Calculated properties

Crystal & Symmetry & System & Method & Phonon resistivity ρ$_{ph}$ perpendicular to c at T = 300 K [uOhm cm] & ρ$_{ph}$(300 K) along c [uOhm cm] & λ & Electron mean free path at 300 K [nm] \\
\hline
HfTa$_{2}$Mo & P4/mmm, No. 123 & constrained to the TiTa$_{2}$Mo lattice & DFT (PBEsol) & 16.99 & 23.14 & 0.843 & 3.386 \\